Calculations on CuCrF6 (space group R-3) with r2SCAN+U yield a net magnetic moment μ of 0.1 μB/atom.
With r2SCANh, we obtain for monoclinic barium digermanate (space group P21/c) a net magnetic moment μ of 0.0 μB/atom.
With r2SCAN, we obtain for tetragonal copper beryllium gallium telluride (CuBe2GaTe4) (space group I-42m) a net magnetic moment μ of 0.0 μB/atom.
Calculations on CuPt-ordered GaAs0.5P0.5 with HSE06 yield a net magnetic moment μ of 0.0 μB/atom.
Calculations on tetragonal HoTi2Ga4 intermetallic (space group I4/mmm) with r2SCAN (remark: 4f moments left out) yield a net magnetic moment μ of 0.0 μB/atom.
With HSE06, we obtain for monoclinic Hg3SeS2 (space group Cc) a net magnetic moment μ of 0.0 μB/atom.
With HSE06, we obtain for monoclinic strontium molybdenum nitride (Sr3MoN4) (space group C2/c) a net magnetic moment μ of 0.0 μB/atom.
Calculations on rhombohedral GeSb2S4 (space group R3m) with r2SCAN+rVV10 yield a net magnetic moment μ of 0.0 μB/atom.